rhombohedral MnC2O6 (R-3), two-dimensional crystal, 4 layers by r2SCAN+rVV10 -> IP 8.1 eV
TlKCl$_{4}$ (I4$_{1}$/a), (001) surface plane, film 15.1 angstroms in thickness by HSE12s -> IP 8.8 eV